| formula | space group | system | functional | result |
|---|---|---|---|---|
| intermetallic Ba3CaAu | R-3m, rhombohedral | substitutional sodium on the calcium site, site fraction 1/7 | DFT (r2SCAN) | lattice parameter a 9.123 Å; c-axis length 11.23 Å; average nearest-neighbor distance at the 12-coordinate dopant site 4.590 Å; ΔV_atom/V_atom 0.118 % |
| NaSnBr3 (sodium tin bromide) | Cmc2_1, orthorhombic | - | rVV10 | atomic volume 32.1 A^3/atom |